Q: What does LDA give for Ta4Mo (space group C2/m, no. 12)?
A: The density of states within about 0.2 eV of the Fermi level is 1.074 states/eV per atom.

Task: estimate the WC result for TaC (space group Cmcm) (on the lattice of TaB).
Answer: density of states within about 0.2 eV of the Fermi level 0.491 states/eV per atom and mean Fermi velocity 6.369 10⁵ m/s

Q: What does r2SCAN+rVV10 give for Ti2ZnGa (space group P4/mmm, no. 123)?
A: The density of states within about 0.2 eV of the Fermi level is 0.827 states/eV per atom and the mean Fermi velocity is 2.910 10⁵ m/s.

Q: What does r²SCAN give for LaNiZnAl (space group R3m)?
A: The density of states within about 0.2 eV of the Fermi level is 0.776 states/eV per atom, the mean Fermi velocity is 3.197 10⁵ m/s, the Drude plasma energy (mean over directions) is 3.915 eV, the Drude plasma energy (in the basal plane) is 4.300 eV, the Drude plasma energy (along c) is 3.002 eV and the resistivity times mean free path, ρλ (mean over directions) is 14.52 10⁻¹⁶ Ω m².

Q: What does vdW-DF-C09 give for Mo4PdSi5 (space group P4/mmm, no. 123)?
A: The density of states within about 0.2 eV of the Fermi level is 0.785 states/eV per atom.

Task: estimate the LAK result for LaAs2O4I (space group P4/mmm).
Answer: density of states within about 0.2 eV of the Fermi level 0.057 states/eV per atom

Q: What does rVV10 give for zirconium diselenide (space group R-3m, no. 166) (on the lattice of ZrS2)?
A: The density of states within about 0.2 eV of the Fermi level is 0.139 states/eV per atom.

Q: What does LAK give for CaAg5Ga (space group I-4m2, no. 119)?
A: The density of states within about 0.2 eV of the Fermi level is 0.379 states/eV per atom.

Task: estimate the r2SCAN+rVV10 result for WNi3 (space group P6_3/mmc, no. 194) (on the lattice of WIr3) (remark: doubtful).
Answer: density of states within about 0.2 eV of the Fermi level 0.854 states/eV per atom

Q: What does r²SCAN give for AgAuSe2 (space group C2/m, no. 12) (on the lattice of AgAuS2)?
A: The density of states within about 0.2 eV of the Fermi level is 0.126 states/eV per atom.

Q: What does r2SCAN+rVV10 give for Sr2Ru4Ge2AsP (space group Amm2, no. 38) (-2% biaxial strain in the (100) plane)?
A: The density of states within about 0.2 eV of the Fermi level is 0.426 states/eV per atom.

Q: What does HISS+SOC give for BaCaIrAgN (space group Imma) (-0.5% biaxial strain in the (001) plane)?
A: The density of states within about 0.2 eV of the Fermi level is 0.396 states/eV per atom, the energy relative to the unstrained cell is 0.810 meV/atom and the mean in-plane stress, positive in tension is -1.081 GPa.

Task: estimate the LDA result for rhodium silicide (space group P2_13, no. 198) (on the lattice of CoSi).
Answer: density of states within about 0.2 eV of the Fermi level 0.093 states/eV per atom

Task: estimate the vdW-DF3-opt1 result for Pd4Au (space group Immm, no. 71) (+1.5% biaxial strain in the (010) plane).
Answer: density of states within about 0.2 eV of the Fermi level 1.809 states/eV per atom

Q: What does HSE12 give for magnesium silicide (space group P-62m, no. 189)?
A: The density of states within about 0.2 eV of the Fermi level is 0.132 states/eV per atom.

Task: estimate the r²SCAN result for V3TaRu2 (space group P4/mmm, no. 123).
Answer: density of states within about 0.2 eV of the Fermi level 1.107 states/eV per atom, Drude plasma energy (mean over directions) 4.305 eV, Drude plasma energy (in the basal plane) 4.374 eV, Drude plasma energy (along c) 4.164 eV, resistivity times mean free path, ρλ (mean over directions) 9.378 10⁻¹⁶ Ω m² and resistivity times mean free path, ρλ (in the basal plane) 9.528 10⁻¹⁶ Ω m²